PtAg5 in P-6m2, Cu substituting for Ag (site 2 of 3), 1 in 20; optB88-vdW (remark: doubtful); density of states within about 0.4 eV of the Fermi energy 0.350 states/eV per atom
Ni3AgSn3 in Cm, (010) surface, 6.1 Å film; HSE06 hybrid DFT (remark: doubtful: it includes the strain energy of another functional's geometry); E_surf 1.0 J/m^2
HfGeN2O in Cc; DFT (PBEsol); ε(0) 7
BaCuSn in P4/nmm, (100) surface, 4.7 Å film; DFT-LDA; WF 2.4 eV
Pb6S5Te in P2/m, (110) face, 11.0 Å thin film; HSE06 hybrid DFT; avg. NN distance r_NN 2.768 Å; distance between the top and bottom atomic planes of the slab 9.614 Å; shortest interatomic contact 2.641 Å
alpha-SnSe in Pnma, Cl substituting for Se, 6.25% Cl; HSE06 hybrid DFT; calculated largest energy gap near the Fermi level 0.727 eV; calculated HOMO-LUMO energy gap ΔE_HL 0.000 eV; vs lab value: undoped SnSe (Pnma): band gap 0.9 eV (indirect)
Pt4Ag in R-3m; vdW-DF-C09; density of states within about 0.2 eV of the Fermi energy 1.392 states/eV per atom
In5N2AsSb2 in Cm, (010) face, 4.0 Å thin film; DFT (PBEsol); E_surf 0.4 J/m^2